| Crystal | Space group | Method | Result |
|---|---|---|---|
| In<sub>2</sub>PdLaSi | Imm2 | PBEsol | bulk modulus K 88 GPa |
| BaLuCuSe3 | Cmcm | r2SCAN | CBM effective mass 0.53 m_0 |